DFT results

| Formula | Space group | Functional | Remark | ΔE_mix vs. P6/mmm YbPt5 and P6/mmm YbPd5 [meV/atom] |
|---|---|---|---|---|
| Pd3 Pt2 Yb1 | #65 | DFT-r2SCAN | doubtful: the cell and its end members may not have kept one structure | -31.56 |
| Pd4 Pt1 Yb1 | #65 | DFT-PBEsol | doubtful: the cell and its end members may not have kept one structure | -15.00 |